| Formula | Case | Theory | Remark | Energy barrier for the entire pathway, neglecting zero-point vibrational energy [eV] |
|---|---|---|---|---|
| outward diffusion of F at the Mo(111) surface | the most weakly bound atom of an adsorbed layer of 5.8 F atoms/nm² (3 per cell), with the others left on the surface, from its most stable site 2.15 to 4.3 Å deep to that up to 2.15 Å deep | BEEF-vdW on rescaled rev-vdW-DF2 geometries | not checked against measurements | 0.32 |